Simulation summary

diamond cubic Si (space group Fd-3m), interstitial Co, charge +1, spin 1, about Td symmetry, nucleus: Si with 4 Si at 2.35 to 2.36 Å, 4.78 Å from the atom with the most spin, mean of 4 alike | HSE06 | Voronoi spin population of the atom -0.002 electrons | PAW-sphere s spin population of the atom -0.001 electrons | l = 1 component of the spin population in the atom's PAW sphere -0.001 electrons